Formula; Space group; Case; Theory; Remark; Result
diamond cubic Si; Fd-3m; N on Si's site next to a vacancy of Si, net spin 1 μB at charge 0 and 0 μB at charge -1; HSE06; "the spin is unsure; other motions may carry the capture; the carrier moves to other atoms on the way, and a lower barrier may exist; such barriers missed their lab check, and real ones can be far lower"; hole capture barrier from Marcus theory (initial charge state -1) 0.25 eV
monoclinic hafnium dioxide; -; P-for-O substitution (PO), 4-fold Hf-coordinated O site, mean distance 2.20 Å, total magnetic moment 0 μB for q = +3 and 1 μB for q = +2, metastable configuration for q = +2; DD-r2SCAN; "it has rearranged away from the named sites; one charge is never the lowest (negative U); the carrier changes its orbital on the way; such barriers missed their lab check, and real ones can be far lower"; Marcus barrier height for electron trapping at the defect with charge +3 0.05 eV